crystal	space group	method	tuned fraction of short-range exact exchange [%]	spread of the WF selected for tuning [Å²]
WMo2Se6	P-62m	an optimally tuned hybrid (PBE-based)	7.4	4.38
yellow thallium iodide	-	an optimally tuned hybrid (PBE-based)	36.2	4.88
epsilon-gallium selenide	-	an optimally tuned hybrid (PBE-based)	31.2	2.69
TlGa<sub>4</sub>AsP<sub>4</sub>	I-4	an optimally tuned hybrid (PBE-based)	25.4	3.66
cubic double perovskite cesium silver indium bromide	-	an optimally tuned hybrid (PBE-based)	43.3	1.91
KNa<sub>2</sub>BiF<sub>6</sub>	Pmn2<sub>1</sub>	an optimally tuned hybrid (PBE-based)	42.9	5.46
Cs<sub>2</sub>TlYI<sub>6</sub>	Fm-3m	an optimally tuned hybrid (PBE-based)	48.7	2.49
Lu<sub>2</sub>MgSe<sub>4</sub>	Fd-3m	an optimally tuned hybrid (PBE-based)	37.6	2.46
antifluorite rubidium oxide	-	an optimally tuned hybrid (PBE-based)	22.6	1.62
Rb<sub>2</sub>MgCdBr<sub>6</sub>	P4/m	an optimally tuned hybrid (PBE-based)	49.7	1.78
Ag<sub>2</sub>SrSiS<sub>4</sub>	I-42m	an optimally tuned hybrid (PBE-based)	30.0	2.06
tetragonal CsAuI<sub>3</sub> perovskite	-	an optimally tuned hybrid (PBE-based)	44.2	2.39